First-principles data

the reaction Ir(EtCp)(chd)* + O* → Ir(cyclo[CH2CHCHCHCHCH])(EtCp)* + OH* on Ir(111) precovered with 5.0 O per nm² (1.61 nm² cell, chd: 1,3-cyclohexadiene) was studied in optB88-vdW//rev-vdW-DF2 (remark: the same calculation in rev-vdW-DF2 missed its lab check on clean surfaces' barriers; an adsorbed state may be short-lived), where its activation barrier from the separately adsorbed reactants equals 1.13 eV.
a parallel bilayer of H-WTe2 in AbA BcB stacking (sites lettered from the bottom, anions in capitals) was studied in rev-vdW-DF2 with spin-orbit coupling (remark: not checked against measurements), where its splitting of the top two valence bands at K equals 75 meV and its mean electrostatic potential at the upper layer's atoms minus the lower's equals -53.7 mV.
Within LC-ωPBE-D3(BJ)/SMD//B3LYP-D4, the aqueous cleavage of the Si-N bond of Si(OPO(OH)2)(OH)2-NHSiH3 (a cluster model of nitride in phosphoric acid) by H2F3⁻ (with 3 extra explicit water molecules and 1 M etchant, via an associative route) (remark: this method missed its lab check; the change with temperature is unreliable; ωB97M-V's Si-N barriers are far below those from measured etch rates) is found to have a log10 of the Eyring rate per bond in s⁻¹ (80 °C, 1 mol/L of etchant) of 9.5.
Within harmonic transition-state theory on r2SCAN+rVV10//rev-vdW-DF2, the reaction Ta(CH3)3Cl2* → Ta(CH3)3Cl* + Cl* on Si-terminated TaSi2(10-12) precovered with 17.7 Ta per nm² (1.53 nm² cell) (remark: the same calculation in rev-vdW-DF2 missed its lab check on clean surfaces' barriers; the layer has a lower arrangement that the search missed; the barrier may be far too high, as the path may not begin at the reactant's lowest pose; the surface itself rearranges; may be too fast, as any rise to the separated fragments isn't counted) is found to have a log10 of the reaction probability per collision from the gas (300 °C) of 0.0.
A Ga atom (bonded to 4 O at 1.83 to 1.86 Å) in amorphous indium gallium zinc oxide with an atomic ratio of In:Ga:Zn = 1:3:6 (defect-free, melt-quenched sample 8) was studied in HSE06 on r2SCAN geometries (remark: such values missed their lab check; a learned potential made the glass), where its quadrupole coupling C_Q of ⁷¹Ga equals -7.4 MHz.
Within r2SCAN, Sr/Nb co-substituted Pca2₁ ZrO2 (Sr on 6.25% of cation sites, Nb on 12.5% of cation sites) (zero stress, single Zr26Nb4Sr2O64 SQS, single domain, axis 1 ∥ long axis, axis 3 ∥ P (fluorite reference)) (remark: not checked against measurements) is found to have a piezoelectric constant e33 of -1.48 C/m², a piezoelectric constant e31 of -2.98 C/m², a piezoelectric constant e32 of -2.59 C/m², a piezoelectric constant e15 of -0.26 C/m² and a piezoelectric constant e24 of 1.05 C/m².
a regular In-O bond near the interface of Al2O3 on In-terminated InP(001) (0.5 Å into the amorphous Al2O3 from interface 1, the upper cation-terminated (001) face of InP against Al2O3, total charge 0, reaction: In-O + H2 → In-H + H-O) was studied in HISS + transition-state theory with a kT/h prefactor (remark: one path at one site in one model; the bonds that change differ from those named; may include a change elsewhere in the stack; not checked against measurements), where its log10 of the zero-point-corrected forward rate per second (at 125 °C) equals 9.0 and its log10 of the zero-point-corrected forward rate per second (at 400 °C) equals 10.8.
Randomly located oxygen interstitial defects (O_i) in molybdenum silicide (Mo3Si) in Pm-3n, no. 223 (concentration of 6.2 per 100 host sites) was studied in PBEsol (remark: the interstitials may not be on their most stable site; not fully relaxed), where its typical distance from O to the nearest O equals 3.75 Å, its typical distance from O to the nearest Si equals 1.70 Å, its typical distance from O to the nearest Mo equals 2.03 Å, its typical distance from Si to the nearest Si equals 4.06 Å, its typical distance from Si to the nearest Mo equals 2.63 Å and its typical distance from Mo to the nearest Mo equals 2.43 Å.
Within ωB97M-V/SMD//B3LYP-D4, the aqueous cleavage of the Sn-O bond of SnF3-OSn(OH)3 (a cluster model of SnO2) by HF2⁻ (3 further explicit waters, etchant at 1 mol/L, a path on which the metal first binds the new group) (remark: this method missed its lab check; includes the metal's uptake of water; the metal may hold too few waters; forms with a further bridge, which can be much lower, were left out) is found to have a Gibbs energy of the reactant complex relative to the separated reactants (25 °C) of -166.0 kJ/mol, a Gibbs energy of the first transition state relative to the separated reactants (Sn-F forms and H transfer, 25 °C) of -120.0 kJ/mol, a Gibbs energy of the first intermediate relative to the separated reactants (with the bond whole and a new group other than water on the metal, 25 °C) of -205.2 kJ/mol, a Gibbs energy of the second transition state relative to the separated reactants (Sn-F forms, Sn-O breaks and H transfer, 25 °C) of -135.0 kJ/mol, a Gibbs energy of the second intermediate relative to the separated reactants (with the bond whole and a new group other than water on the metal, 25 °C) of -225.8 kJ/mol and a Gibbs energy of the third transition state relative to the separated reactants (Sn-O breaks, 25 °C) of -144.2 kJ/mol.
Within PBEsol (partly with r2SCAN force constants) + T-matrix, zinc-site germanium in zincblende ZnTe (charge-neutral) (remark: not checked against measurements; from a small supercell, whose images affect the defect strongly) is found to have a lowest resonant phonon-scattering frequency (sharp or broad, from the scattering phase shifts) of 0.92 THz.
The recoil ejection of Cl from the surface of rearranged form of amorphous Si3N4 with NH2 and NH, then modified (added HCl: 3.4 per nm²) (kick along the outward normal to the Cl atom, which has no covalent bonds to the surface and lies 1.36 Å below the highest atom, 1.16 nm² cell at 0 K) was studied in RPBE on r2SCAN geometries (remark: not checked against measurements; it's an ion on the surface but leaves neutral, so this includes moving an electron; a learned potential made the glass), where its frozen-atom removal energy (to take neutral Cl far away with every atom frozen) equals 4.89 eV.
the product complex of the gas-phase ligand exchange Rh(hfac)(CO)2 + SiH2Cl2 → RhCl(CO)2 + SiH2ClOC(CF3)(CHC(CF3)(O)) (singlet; hfac: hexafluoroacetylacetonate) was studied in r2SCAN-D4//ωB97X-D3(BJ) (remark: not checked against measurements), where its enthalpy at 298 K relative to the separated reactants equals 11.3 kJ/mol.
Within HSE06, H_i in the interfacial region of SiO2 on Si(110) (within amorphous SiO2, 1.3 Å off interface 1, attached to 2 Si in charge state q = +1, to 1 Si in charge state q = -1) (remark: one site in one model; its rebonding leaves an atom further out short of a bond; its depth differs with its charge; this method missed its lab check; includes rebonding) is found to have a mass-weighted displacement ΔQ between the charge states (+1/-1) of 7.0 amu^½ Å.
the aqueous cleavage of the Si-Si bond of SiH(OH)2-SiH3 (a cluster model of silicon) by HF2⁻ with NH4⁺ (3 further explicit waters, etchant at 1 mol/L, its parts already together, associative path) was studied in ωB97M-V/SMD//B3LYP-D4 (remark: this method missed its lab check), where its Gibbs energy barrier at 25 °C (largest rise from the reactants or any minimum reached first) equals 58.9 kJ/mol and its log10 of the Eyring rate per bond in s⁻¹ (25 °C, 1 mol/L of preassociated etchant) equals 2.5.
Within LDA, zinc blende AlN with Sr on 8.33% of the cation sites and Ti on 8.33% of the cation sites (stress-free, one quasi-random Al40Sr4Ti4N48 cell) (remark: not checked against measurements) is found to have a lattice constant a of 4.443 Å.
Within r2SCAN ΔSCF on r2SCAN+rVV10 geometries, a Ti atom (in C6H18N3Ti; bonded to 3 N, and to O of the surface) of the adsorbed product of the step O-H* + Ti(NMe2)4 → O-Ti(NMe2)3* + HNMe2 on AlN(10-10), with one OH on each top Al and one H on each top N (coverage 1.08 per nm²) (remark: its lab check passed, but had no case like this; the surface is metastable, as it has a lower form; its calibration, in a metal, may not carry over; the product may have lower forms; less sure for a transition metal in a compound) is found to have a core-level Ti 2p3/2 binding energy (from the vacuum level of the adsorbate-free surface, calibrated to one measured line) of 461.07 eV.
Within r2SCAN, a Zn atom (bonded to 5 O; 3.62 Å from the defect) at interstitial H (charge -1; as a hydroxyl; nearest metals Ga at 2.4 Å, Ga at 2.5 Å, In at 2.6 Å, In at 2.7 Å and Zn at 3.2 Å) in amorphous indium gallium zinc oxide with an atomic ratio of In:Ga:Zn = 3:1:2 (remark: not checked against measurements; a learned potential made the glass; it may ionize in a larger cell; metals trap two of the electrons, and in HSE06 such forms are almost never as stable as charge +1; without the cell's charged background, about 0.2 eV higher per unit of positive charge; with the core hole its sign may differ) is found to have an initial-state Zn 1s binding-energy shift (relative to its element's mean in the defect-free film) of -0.01 eV and an initial-state Zn 1s binding-energy shift (relative to the same atom without the defect) of -0.12 eV.
ferroelectric t-PbTiO3(001) (P4mm) between (001)-oriented aluminum plates with no voltage across them (16 cation planes thick, ending in TiO2 below and PbO above, fcc Al strained to fit the film, abrupt single-domain model, at the bottom electrode) was studied in spin-polarized r2SCAN+rVV10 on geometries relaxed without spin (remark: the same calculation in r2SCAN+rVV10 missed its lab check; carriers spilled into the film in r2SCAN+rVV10, so barriers and fields reflect a pinned band edge, not the interface; an electrode reconstructed; sensitive to the k-mesh; includes any change in the interface's bonding), where its change in the electron barrier on polarization switching (pointing away from the electrode minus toward it) equals 0.30 eV.
Within r2SCAN, an O atom (bonded to 2 In and 1 Ga; 3.32 Å from the defect) at an O vacancy holding one H (charge +1; as H on metal; the missing O was bonded to 1 In and 3 Zn; nearest metals Zn at 1.9 Å, Zn at 2.3 Å, Zn at 2.5 Å, In at 2.8 Å and Zn at 3.8 Å) in amorphous In-Ga-Zn oxide (In:Ga:Zn = 2:1:2) (remark: not checked against measurements; a learned potential made the glass; without the cell's charged background, about 0.2 eV higher per unit of positive charge; with the core hole its sign may differ) is found to have an initial-state O 1s binding-energy shift (relative to its element's mean in the defect-free film) of 0.10 eV and an initial-state O 1s binding-energy shift (relative to the same atom without the defect) of 0.26 eV.
The reaction O-H* + Zr(NMe2)4 → O-Zr(NMe2)3* + HNMe2 (first ligand exchange) on hydroxylated monoclinic ZrO2(-111), with 2.3 terminal OH, 2.3 bridging OH and 2.3 H2O per nm² (1.33 nm² cell) was studied in rev-vdW-DF2//r2SCAN+rVV10 (remark: r2SCAN+rVV10 missed its lab check on barriers; a barrierless path may exist; a lower path may exist; other bonds change too), where its activation barrier (from the adsorbed state) equals 0.01 eV, its transition-state energy (relative to the separated reactants) equals -1.16 eV and its reverse barrier (from the adsorbed products) equals 0.23 eV.
Within r2SCAN+rVV10 + harmonic transition-state theory on rescaled r2SCAN geometries and vibrations, Br_i migration in tantalum nitride (TaN) in P-62m, no. 189 (parallel to [001], the direction of highest diffusivity, at equilibrium Br replaces one N and pushes it off its site) (remark: not checked against measurements; the small cell strains the interstitial, raising its energy; the small cell strains the saddle, raising its energy; one saddle of the network is mostly a move of host atoms, with an assumed prefactor; a lower path may have been missed; most of the impurity would be trapped at vacancies, so a measured diffusivity would be lower) is found to have a log10 of the diffusivity in m²/s (100 °C) of -56.9, a log10 of the diffusivity in m²/s (400 °C) of -34.3, a log10 of the diffusivity in m²/s (800 °C) of -23.9, an activation energy of diffusion (Arrhenius slope at 400 °C) of 3.75 eV and a log10 of the diffusion prefactor D0 in m²/s (400 °C) of -6.2.
Within optB88-vdW//rev-vdW-DF2, the reaction Al(CH3CH(CH2)CH3)3(g) + Ru(EtCp)2(g) → RuAl(s) + 3 CH3C(CH2)CH3(g) + 14/3 CH3CCH(g) + 7/6 H2(g) (remark: this method missed its lab check, putting depositions too far uphill) is found to have an electronic reaction energy of 9.07 eV, a reaction free energy with each gas at 1 bar (200 °C) of 2.64 eV, a reaction free energy with each gas at 1 bar (300 °C) of 1.46 eV and a reaction free energy with each gas at 1 bar (400 °C) of 0.29 eV.
Zr migration by the vacancy mechanism in Ru2Al3 in I4/mmm (on Al's site, paired with a vacancy of Al) was studied in r2SCAN (remark: not checked against measurements; a lower, disordered structure isn't counted), where its solute-vacancy binding energy (positive if they attract) equals 0.05 eV.
Within LAK on r2SCAN geometries, an O atom (bonded to 1 In, 2 Ga and 1 Zn; 3.92 Å from the defect) at an O vacancy with one H 4.3 Å away (charge -1; as H on metal; the missing O was bonded to 2 In and 2 Zn; the metals nearest to the vacant site are In at 1.7 Å, Zn at 1.9 Å, Zn at 2.0 Å, Zn at 2.6 Å and Zn at 3.3 Å) in amorphous indium gallium zinc oxide with an atomic ratio of In:Ga:Zn = 1:1:2 (remark: such values missed their lab check; a learned potential made the glass; it may ionize in a larger cell; metals trap two of the electrons, and in HSE06 such forms are almost never as stable as charge +1; includes a lasting rearrangement of the glass) is found to have a quadrupole coupling C_Q of ¹⁷O of 2.70 MHz.